{"formula": "amorphous 5:1:3 indium-gallium-zinc oxide", "case": "O atom (bonded to 2 In and 2 Zn; 2.87 Å from the defect) at an O vacancy (charge +2; the missing O was bonded to 3 In and 1 Zn; nearest metals Zn at 2.2 Å, In at 2.4 Å, In at 2.5 Å, In at 2.6 Å and In at 3.0 Å)", "xc": "LAK on r2SCAN geometries", "remark": "such values missed their lab check; a learned potential made the glass; the sign means little, as η is near 1", "quadrupole coupling C_Q of ¹⁷O [MHz]": -2.04}
{"formula": "Ti60W15N25 in the amorphous state", "case": "generated by melt quenching", "xc": "GGA-PBEsol", "remark": "a learned potential made the glass", "typical distance from W to the nearest W [Å]": 2.67, "typical distance from W to the nearest N [Å]": 2.17, "typical distance from W to the nearest Ti [Å]": 2.59, "typical distance from N to the nearest N [Å]": 2.88, "typical distance from N to the nearest Ti [Å]": 2.00, "typical distance from Ti to the nearest Ti [Å]": 2.70}